{"formula": "ZrSiGe₂O₈", "sg": "P2/m", "xc": "WC", "remark": "doubtful: it includes the strain energy of another functional's geometry", "mixing energy relative to ZrGe₃O₈ and ZrSi₃O₈ in the P2/m structure [meV/atom]": 8.427}